Computed values

Task: estimate the PET-OMAD-S (machine-learned potential) result for TaWMo2S5Se3 (Pm) (remark: doubtful: it includes the strain energy of another functional's geometry).
Answer: energy of mixing from W2Mo2S5Se3 and Ta2Mo2S5Se3 in the Pm structure 5.526 meV/atom